DFT results

## triclinic MgSc2VO6 (P1, triclinic)
r2SCAN+U and HSE06 results
remark: signs depend on the cell's orientation
e21 coefficient: 0.22 C m⁻²
e22 coefficient: -0.17 C m⁻²
e23 coefficient: 0.06 C m⁻²
e24 coefficient: 0.26 C m⁻²
e25 coefficient: -0.06 C m⁻²
e26 coefficient: -0.21 C m⁻²

## rhombohedral Bi8Te3 (R-3m, rhombohedral)
r2SCAN+rVV10 results
root mean square atomic displacement (Bi, ∥ c, 298 K): 0.133 Å
rms displacement of Bi perpendicular to c at 298 K: 0.117 Å
root mean square atomic displacement (Te, ∥ c, 298 K): 0.113 Å
rms displacement of Te perpendicular to c at 298 K: 0.105 Å

## Ga2Se5 (I4/m), at 300 K
r2SCAN+rVV10 results
frequency at 50% cumulative lattice thermal conductivity: 41 cm^-1
frequency at 90% cumulative lattice thermal conductivity: 104 cm^-1

## Ba2ZnMoO6 (Fm-3m)
r2SCAN results
phonon free energy Fph(50 K): 55 meV per atom
phonon free energy Fph(100 K): 53 meV per atom
phonon free energy Fph(200 K): 40 meV per atom
phonon free energy Fph(298 K): 20 meV per atom
phonon free energy Fph(600 K): -82 meV per atom
phonon free energy Fph(1000 K): -273 meV per atom

## CaSnO3 (Pnma)
r2SCAN results
% change in a per 1% change in cell volume: 0.28
percent change in lattice parameter b per 1% change in volume: 0.36
percent change in lattice parameter c per 1% change in volume: 0.36

## monoclinic UB2O6 (uranyl metaborate) (C2/c, monoclinic)
r2SCAN+rVV10 and r2SCAN results
centre of the most intense infrared absorption band: 1399 cm^-1
intensity of the strongest IR band: 3688 km/mol
total IR intensity: 8474 km/mol
ωLO,max: 1574 cm^-1

## orthorhombic perovskite yttrium indate
r2SCAN results
minimum In–O interatomic distance: 2.13 Å
minimum Y–O interatomic distance: 2.22 Å

## β-digallium triselenide (Cc, monoclinic)
r2SCAN results
remark: signs depend on the cell's orientation
electro-optic coefficient r13: 2.20 pm/V
electro-optic coefficient r51: 1.99 pm/V
electro-optic coefficient r31: 0.32 pm/V
electro-optic coefficient r53: -0.20 pm/V

## tetragonal Sr2AgCuO4 (P4/mmm, tetragonal), at 300 K
r2SCAN results
remark: metallic, and in good metals electrons carry most of the heat; the lattice part leaves out scattering by electrons, so may be too high
lattice contribution to the thermal conductivity parallel to a: 5.3 W/(m K)
b-axis lattice thermal conductivity: 5.3 W/(m K)
c-axis phonon thermal conductivity kph: 4.3 W/(m K)

## tetragonal SnGe2Si (I-42d, tetragonal)
r2SCAN results
root mean square atomic displacement (Sn, ∥ c, 298 K): 0.093 Å
rms displacement of Sn perpendicular to c at 298 K: 0.091 Å
root mean square atomic displacement (Ge, ∥ c, 298 K): 0.088 Å
rms displacement of Ge perpendicular to c at 298 K: 0.089 Å
root mean square atomic displacement (Si, ∥ c, 298 K): 0.085 Å
rms displacement of Si perpendicular to c at 298 K: 0.088 Å

## monoclinic La3YSc4O12 (Pm, monoclinic), at 600 K
r2SCAN results
upper cut-off frequency enclosing 50% of the integrated spectral thermal conductivity κ(ω) for 100 nm grains: 63 cm^-1
upper cut-off frequency enclosing 90% of the integrated spectral thermal conductivity κ(ω) for 100 nm grains: 298 cm^-1

## SrMnGe2O6 (C2/c), at 300 K
r2SCAN+U results
lattice contribution to the thermal conductivity parallel to a: 4.6 W/(m K)
b-axis lattice thermal conductivity: 3.9 W/(m K)
c-axis phonon thermal conductivity kph: 5.0 W/(m K)

## CsGdSiS4 (P212121)
r2SCAN+rVV10 results
rms atomic displacement of cesium per Cartesian direction at 0 K: 0.051 Å
rms atomic displacement of gadolinium per Cartesian direction at 0 K: 0.037 Å
rms atomic displacement of silicon per Cartesian direction at 0 K: 0.049 Å
rms atomic displacement of sulfur per Cartesian direction at 0 K: 0.055 Å

## arsenopyrite-type rhodium diphosphide (P21/c, monoclinic), at 300 K
r2SCAN results
median free path of the heat carriers: 160 nm
median velocity of the phonons responsible for heat conduction: 4.0 km/s
thermal-conductivity-weighted median phonon lifetime: 35 ps

## triclinic LiAlMo2O8 (lithium aluminum molybdate) (P-1, triclinic)
HSE06 results
electronic dielectric constant: 3.32
index of refraction (n): 1.82
birefringence Δn: 0.040
reflectance in the transparent region below the gap: 0.085
clamped-ion polarisability: 15.6 Å³ per formula unit

## FePdPt2O6 (Cmmm), at 300 K
r2SCAN+U results
lattice contribution to the thermal conductivity parallel to a: 29 W/(m K)
b-axis lattice thermal conductivity: 22 W/(m K)
c-axis phonon thermal conductivity kph: 46 W/(m K)